DFT results

Task: estimate the PET-MAD-S 1.6 (machine-learned potential) result for LiBaCa3B3N6 (R-3m) (remark: without LO-TO splitting).
Answer: highest optical phonon frequency at Γ 1656 cm⁻¹

Q: What does r2SCAN+D3(BJ) give for trigonal Mg2In2Se3Te2 (P-3m1) (fixed Mg2In2S3Te2 cell)?
A: The computed Eg is 1.32 eV.

Q: What does PBEsol give for triclinic La3In3Se2S4 (P1) (remark: without LO-TO splitting)?
A: The highest optical phonon frequency at Γ is 242 cm⁻¹.

Task: estimate the HSE06 result for triclinic ZnAuAg3 (P1).
Answer: N(E) within ~0.4 eV of EF 0.222 states/eV per atom

Task: estimate the r2SCAN result for orthorhombic Na2Ge4O9 (Pca21) (remark: without LO-TO splitting).
Answer: highest optical phonon frequency at Γ 896 cm⁻¹

Q: What does SevenNet-l3i5 (machine-learned potential) give for orthorhombic LaNi2In (Amm2)?
A: The formation energy is -0.36 eV per atom.

Q: What does HSE06 give for tetragonal UCu4Al8 (I4/mmm)?
A: The computed Eg is 0.00 eV.

Task: estimate the r2SCAN+D3(BJ) result for C4H10N4Se2 (P-1) (at 4 GPa) (remark: doubtful).
Answer: directionally averaged hole effective mass (harmonic mean) 1.473 m₀